InAl7N8 in Cm, Pt on Al's site, an ordered alloy, on the 2a site with 4 N neighbours at a mean 1.91 Å by DD-RSH-CAM → distance from the Pt atom to its nearest neighbour, N (charge -3) 2.08 Å, displacement of the Pt atom from the lattice site (charge -3) 0.74 Å